Simulation summary

AgF6KTi [P312] by LDA (remark: doubtful: it includes the strain energy of another functional's geometry) -> formation energy -2.9 eV per atom
Mg3O4Zn [R-3m] by PET-MAD-S 1.6+D3(BJ) (machine-learned potential) -> average κL at 300 K 13.93 W/(m K), phonon thermal conductivity κph in the plane normal to c at 300 K 16.87 W/(m K), c-axis component of the lattice thermal conductivity tensor at 300 K 8.056 W/(m K), isotropic average of the lattice thermal conductivity tensor at 300 K in the absence of isotopic disorder 14.67 W/(m K)